{"formula": "amorphous In-Zn oxide (In:Zn = 1:3)", "case": "Zn atom (bonded to 4 O; 3.08 Å from the defect) at an O vacancy holding two H (charge +2; as one H on metal and a hydroxyl; the missing O was bonded to 3 In and 1 Zn; nearest metals Zn at 2.1 Å, In at 2.1 Å, In at 2.2 Å, In at 2.7 Å and Zn at 2.8 Å)", "xc": "LAK on r2SCAN geometries", "remark": "such values missed their lab check; a learned potential made the glass", "⁶⁷Zn quadrupolar coupling constant C_Q [MHz]": 31.6}
{"formula": "the gas-phase dissociation MnI(CO)5⁺ → MnI(CO)4⁺ + CO", "xc": "ωB97M-V//ωB97X-D3(BJ)", "remark": "not checked against measurements; far from the other functionals; the double hybrid and the other functionals disagree; a ground state's spin is unsure", "E_diss at 0 K [eV]": 0.45}
{"formula": "β-silicon nitride", "case": "As atom occupying a N lattice site, charge -3, spin 1/2, on the N site with 3 Si at a mean 1.74 Å, about C1 symmetry, nucleus: Si with 4 N at 1.71 to 1.75 Å, 3.44 Å from the atom with the most spin", "xc": "DD-PBE0 on HSE06 geometries", "remark": "this charge is never the stable one; the isotropic part lacks core polarization", "isotropic ²⁹Si hyperfine parameter A_iso [MHz]": -12.4, "²⁹Si anisotropic hyperfine parameter b (with A∥ = a + 2b) [MHz]": -1.18}
{"formula": "amorphous HfSiO4", "case": "one H2 molecule, at one cell's lowest site, centred 2.69 Å from the nearest atom of the undisturbed glass, closest contact H to O 2.36 Å, at rest", "xc": "r2SCAN+rVV10", "remark": "a learned potential made the glass", "harmonic wavenumber ν̃ of the highest-frequency guest mode in a rigid glass matrix [1/cm]": 4380, "2nd highest harmonic frequency from the guest-only partial Hessian [1/cm]": 380, "3rd highest guest harmonic frequency in the frozen-host approximation [1/cm]": 280, "harmonic wavenumber ν̃ of the 4th highest guest mode in a rigid glass matrix [1/cm]": 230, "harmonic wavenumber ν̃ of the 5th highest guest mode in a rigid glass matrix [1/cm]": 190, "harmonic wavenumber ν̃ of the 6th highest guest mode in a rigid glass matrix [1/cm]": 150}